compound; system; method; remark; result
wz-CoO(0001) with 5.7 bridging OH nm⁻², as a model of the native oxide on cobalt; full inhibitor layer of pyridine (bound by pyridine → pyridine*), inhibitor coverage 2.8 nm⁻² (molecules), 1.40 nm² cell; rev-vdW-DF2//r2SCAN+rVV10; "r2SCAN+rVV10 missed its lab check on layers' densities and losses; the layer with a gap isn't in its best packing; this layer may not form; this method nearly closes the oxide's gap"; reaction energy for returning the most weakly bound molecule to the layer -1.45 eV
iron–silver neutral-atom pair in isolation; head-on approach along the lowest potential curve found, at the stated c.m. energy; scalar-relativistic CCSD(T); not checked against measurements; "r_min at 10 eV 1.583 Å; r_min at 100 eV 1.059 Å; r_min at 300 eV 0.820 Å; r_min at 1000 eV 0.606 Å; r_min at 3000 eV 0.430 Å"